crystal; functional; remark; shortest distance to an Pt atom at the transition state of the lowest-barrier hop [Å]; perpendicular height at the transition state for the most favourable hop, referenced to the clean surface's highest atom [Å]; Bader charge at the saddle point of the lowest-barrier hop [e]; adatom local spin magnetic moment, magnitude, by Hirshfeld analysis at the saddle of the minimum-barrier hop [Bohr magnetons]
individual silver atom adsorbed on the (111) surface of platinum under an equibiaxial compressive strain of 3%; r2SCAN+rVV10; the program warned about an electronic state; 2.65; 2.20; 0.37; 0.00